DFT results

r²SCAN run on monoclinic Ca5B3O9F [No. 8] (remark: doubtful) finished: hole mass (harmonic mean over directions) = 3.078 m_e